Calculated properties

[r2SCAN] tetragonal TaP (space group I4₁md, No. 109), freestanding 1.09 nm (112) film, asymmetric slab of 10 atomic layers, Ta-terminated top surface, T = 300 K, transport along [11̄0] (remark: not checked against measurements; magnetic here, unlike the bulk, perhaps spuriously; functionals differ widely on its moments): ballistic conductance per unit width at E − EF = -0.2 eV = 1.17 G₀/nm, ballistic conductance per unit width at E − EF = -0.1 eV = 1.92 G₀/nm, ballistic conductance per unit width at E − EF = +0.1 eV = 2.34 G₀/nm, ballistic conductance per unit width at E − EF = +0.2 eV = 2.84 G₀/nm
[PBEsol on rescaled r2SCAN geometries] cubic Cu (space group Fm3̄m, No. 225), freestanding 5.01 nm (100) film, 28 ML, T = 300 K, I ∥ [011] (remark: not checked against measurements): ballistic conductance per unit width at E − EF = -0.2 eV = 73.3 G₀/nm, ballistic conductance per unit width at E − EF = -0.1 eV = 74.1 G₀/nm, ballistic conductance per unit width at E − EF = +0.1 eV = 76.6 G₀/nm, ballistic conductance per unit width at E − EF = +0.2 eV = 76.8 G₀/nm